First-principles data

elementary step CH₃CO* + O* → CH₂CO* + OH* on Ru(0001); rev-vdW-DF2 (remark: not checked against measurements); reaction energy (each species adsorbed separately): 0.51 eV
the reaction HCOOH* → HCOO* + H* on Mo(110) precovered with 2.3 (Cp) per nm², 1.75 nm² cell; optB88-vdW//rev-vdW-DF2 (remark: not checked against measurements); reaction energy (each species adsorbed separately): -1.30 eV